Simulation summary

compound  symmetry  case  functional  remark  smallest-magnitude principal value of the ²⁷Al hyperfine tensor [MHz]  principal ²⁷Al hyperfine coupling of second-largest magnitude [MHz]  largest-magnitude principal value of the ²⁷Al hyperfine tensor [MHz]
α-aluminium oxide  R-3c, no. 167  (Y_Al–Zr_Al) defect complex, charge 0, spin 1/2, about C3 symmetry, nucleus: Al with 6 O at 1.82 to 1.99 Å, 2.91 Å from the atom with the most spin, mean of 3 alike  HSE06 hybrid DFT  the isotropic part lacks core polarization  4.73  4.90  6.28